Computed values

At the transition-state theory on rev-vdW-DF2 with r2SCAN+rVV10's prefactor level, one Sn adatom on Cl/Si(100)-(2×1) with Cl–Si–Si–Cl dimers (remark: the same calculation in r2SCAN+rVV10 missed its lab check on barriers; the adatom is metastable, as it's lower once it enters or rearranges the surface) shows a single-path hopping rate in the second most favourable direction at 25 °C of 0.0095 s⁻¹, a single-path hopping rate in the second most favourable direction at 100 °C of 6.9 s⁻¹, a single-path hopping rate in the second most favourable direction at 250 °C of 13000 s⁻¹ and a single-path hopping rate in the second most favourable direction at 400 °C of 800000 s⁻¹.
According to PBEsol on r2SCAN+rVV10 geometries, a freestanding anatase (I41/amd) TiO2 (101) slab with 6 cation layers (unpassivated slab, 2×1 in-plane supercell, 1 Y in place of Ti and 1 H interstitial per 39 Å², dopants in the second cation plane) (remark: not checked against measurements) has a solution energy (taking up bixbyite Y2O3 and H2O and giving off rutile TiO2) of 0.501 eV per Y and a ΔE_vac(doped) − ΔE_vac(undoped) with ΔE_vac taken as dopant-side face minus far face of -0.20 eV.
According to PBE0-D3(BJ)/SMD//B3LYP-D4 with no outer waters, the aqueous conversion of [Ca(C5H7O2)(OH)(H2O)3] (distorted octahedral, singlet, ligand bound by 2 carbonyl O) to [Ca(C5H7O2)(OH)(H2O)2] (trigonal bipyramidal, singlet, ligand bound by 2 carbonyl O) (balanced by liquid water; ligand, in any protonation state: acetylacetonate) (remark: not checked against measurements) has a standard Gibbs energy change (ΔG°, 25 °C) of 15.7 kJ/mol.
At the r2SCAN ΔSCF on r2SCAN+rVV10 geometries level, a surface Hf atom (bonded to 6 O and H; 3.0 Å below the adsorbate-free surface's top heavy atom) beside intact adsorbed SiH3Cl on HfO2 (amorphous, 6.7 surface OH per nm²) (adsorbate coverage of 0.84 per nm²) (remark: its lab check passed, but had no case like this; one small patch, and a learned potential made the glass; at best metastable, as a reacted form is lower; less sure for a transition metal in a compound) shows a Hf 4f7/2 relative binding energy (substrate line set to zero) of 0.26 eV, a Hf 4f7/2 XPS shift due to initial-state effects, measured from the substrate's own peak of 0.14 eV and a final-state (screening) contribution to the Hf 4f7/2 binding energy shift from the substrate line of 0.12 eV.
According to r2SCAN with semicore states, an O atom (bonded to 3 Ga at 1.81 to 1.96 Å) in amorphous Ga-Zn-O with Ga:Zn = 2:1 (pristine, quenched model 7) (remark: such values missed their lab check; a learned potential made the glass) has a nuclear quadrupole coupling constant C_Q of ¹⁷O of 5.11 MHz.
According to hybrid DFT (HSE06), Va_F in fluorite CaF2 (spin-polarized, total moment 0 μB at charge state +1 and 1 μB at charge state 0) has a configuration coordinate displacement ΔQ for the +1/0 transition of 3.60 amu^½ Å and a largest single-atom relaxation between charge states +1 and 0 of 0.24 Å.
According to DFT (r2SCAN), an In vacancy with added 3 H near the interface of amorphous HfO2 on amorphous In2O3 (3.0 Å into the amorphous In2O3 from interface 1) (remark: one site in one model; includes a wider rearrangement of the stack; not checked against measurements) has an energy gained by binding 3 separate interstitial H atoms from 4.9 Å into a-In2O3 (positive if bound), E_F at the middle of the a-In2O3 band gap of -0.45 eV and an energy gained by binding 3 separate interstitial H atoms from 4.9 Å into a-In2O3 (positive if bound), E_F at the bottom of the a-In2O3 conduction band of 0.90 eV.
At the DFT (r2SCAN) level, an H atom (of a hydroxyl; nearest O at 0.987 and 1.75 Å; its O has Ga at 2.00 Å (which has 5 O), Zn at 2.10 Å (4 O), Zn at 2.15 Å (3 O)) at interstitial H (charge -1; as a hydroxyl; nearest metals Zn at 2.6 Å, Zn at 2.6 Å, Zn at 2.6 Å, Ga at 2.6 Å and Zn at 2.8 Å) in amorphous In-Ga-Zn-O (In:Ga:Zn = 1:3:6) (remark: such values missed their lab check, which had only other elements; a learned potential made the glass; it may ionize in a larger cell; metals trap two of the electrons, and in HSE06 such forms are almost never as stable as charge +1; includes a lasting rearrangement of the glass) shows a ²H quadrupole coupling constant C_Q of 0.225 MHz and an EFG asymmetry parameter η of 0.03.
According to DFT (PBEsol), H GB diffusion in fcc Ir (along the Σ7 (321)[-111] symmetric tilt GB) (remark: the same calculation in r2SCAN missed its lab check) has a substitutional H energy relative to the most stable H site there of 1.03 eV and an energy of the H interstitial relative to the lowest-energy H configuration there of 0.00 eV.
At the DFT (r2SCAN) level, N on O's site next to Zn on In's site in bixbyite In2O3 [Ia-3] (in its lowest form at each charge) (remark: not checked against measurements) shows a relaxation volume ΔV_rel of the +4 charge state, Fermi energy at the valence band edge of 16.5 Å3, a relaxation volume at charge +4, Fermi level at the bottom of the conduction band of 38.2 Å3, a lowest (most negative or least positive) strain derivative of the formation energy among defect orientations, (001) biaxial tension, charge state +4, Fermi level at the valence band maximum of -199 meV/%, an upper bound over defect orientations of the formation energy change per unit tensile biaxial strain in the (001) plane, charge +4, Fermi level at VBM of -125 meV/%, a strain derivative of the defect formation energy for uniaxial stress along [110] (tensile strain positive), charge state +4, E_F at the VBM, minimum over defect orientations of -87 meV/% and an upper limit over orientations of the formation energy vs. tensile strain slope, uniaxial stress along [110], charge +4, Fermi energy at the valence band edge of -19 meV/%.
At the HSE06 on r2SCAN geometries level, Ge substituting for Si at the 90° Si-core basal Shockley partial in SiC [P6_3mc] (4H polytype, Burgers vector 1/3⟨1-100⟩, line along ⟨11-20⟩, glide plane (0001), core structure: glide set, with the single-period reconstruction, one defect per 12.3 Å of line) (remark: the same calculation in r2SCAN missed its lab check in Si) shows a defect–dislocation interaction energy, attraction counted as positive, Fermi energy 0.76 eV above the valence band edge of 0.30 eV and a defect–dislocation interaction energy, attraction counted as positive, Fermi energy 2.61 eV above the valence band edge of 0.30 eV.
At the LAK ΔSCF on r2SCAN geometries level, an O atom (neighbours Zn at 1.88 Å (which has 4 O), Zn at 1.94 Å (4 O), Zn at 1.97 Å (4 O), Zn at 1.99 Å (4 O)) in amorphous In-Zn-O with In:Zn = 1:3 (pristine, quenched model 6) (remark: not checked against measurements; a learned potential made the glass) shows a core-electron binding energy shift ΔCEBE of O 1s from the O mean in the defect-free film of 0.35 eV.